Calculations on a sheet of GaS (+3.6% biaxial strain in its plane) with PBE yield a mean distance to the nearest neighbour of 2.412 Å, a height between the outermost atoms of 4.518 Å, a shortest distance from Ga to its first shell of neighbours of 2.412 Å and a longest distance from Ga to its first shell of neighbours of 2.473 Å.

With PBEsol, we obtain for ordered MnS0.5Se0.5 (space group No. 166) (+3.6% biaxial strain in the (11-20) plane, other dimensions held) (remark: not the ground state) a mean distance to the nearest neighbour of 2.550 Å, a shortest distance from Mn to its first shell of neighbours of 2.517 Å and a longest distance from Mn to its first shell of neighbours of 2.692 Å.